We ran ωB97X-D3(BJ) on gaseous CrS3 (name: chromium trisulfide) and found that its centre-to-ligand Cr–S distance is 2.017 angstrom, its min ∠S-Cr-S is 115 ° and its ∠(S–Cr–S)_max is 116 °.